Calculated properties

compound	system	functional	remark	energy of the initial state relative to the neutral dangling bond alone and H2 in the gas [eV]	energy of the transition state relative to the neutral dangling bond alone and H2 in the gas [eV]	energy of the final state relative to the neutral dangling bond alone and H2 in the gas [eV]	reaction energy from separated reactants to separated products [eV]
unsaturated bond on a C atom bonded to three Si atoms, close to the interface of SiO2 on the polar faces of 4H-SiC, model 4	0.7 Å into the 4H-SiC from interface 2, the C face, (000-1), of 4H-SiC against SiO2, total charge 0, reaction: C• + H2 → C-H + H	LC-ωPBE	one path at one site in one model; the same calculation in HSE06 missed its lab check	0.08	0.55	0.04	-0.02